According to DFT (PBE), RuIr3O8 [R-3] ((0001) biaxial strain, ε = -0.8%) has a strain normal to the (0001) plane of 0.576 %.

According to DFT (PBE), Cd2SSe [R-3m] (-0.8% biaxial strain in the (0001) plane) has a strain normal to the (0001) plane of 0.716 %.

According to PBE+D3(BJ), gamma-InSe ((0001) biaxial strain, ε = -0.5%) has a strain normal to the (0001) plane of 0.342 %.

At the DFT (PBEsol) level, MgZnO2 [P3m1] (-3.6% biaxial strain in the (0001) plane) shows a strain normal to the (0001) plane of 2.695 %.